{"compound": "ordered Hf0.5Zr0.5O2", "space_group": "Pc, no. 7", "system": "C atom occupying an O lattice site adjacent to a Si atom occupying a Hf lattice site, orthorhombic (polar), (001) planes occupied alternately by Hf and Zr, defect charge -2, O site with CN = 4, C1 local symmetry", "method": "PBEsol at r²SCAN's lattice", "remark": "the structure may be metastable in r2SCAN", "mean distance from Si to 3 O neighbours (for the defect's Si) [Å]": 1.706, "bond length C-Si (at the defect) [Å]": 1.824}